| compound | case | functional | remark | result |
|---|---|---|---|---|
| gaseous TaClBr | name: bromochlorotantalum | ωB97M-V//ωB97X-D3(BJ) | a ground state's spin is unsure | Ta 6s share of the extra electron's orbital in the relaxed anion 61 %; Ta 5d share of the extra electron's orbital in the relaxed anion 35 %; root-mean-square radius of the extra electron's orbital in the relaxed anion 2.1 Å |
| gaseous TaF2 | name: tantalum difluoride | ωB97M-V//ωB97X-D3(BJ) | a ground state's spin is unsure | Ta 6s share of the extra electron's orbital in the relaxed anion 76 %; Ta 5d share of the extra electron's orbital in the relaxed anion 20 %; share of the extra electron's orbital in the relaxed anion that lies outside the free atoms' occupied shells 4 %; root-mean-square radius of the extra electron's orbital in the relaxed anion 2.2 Å |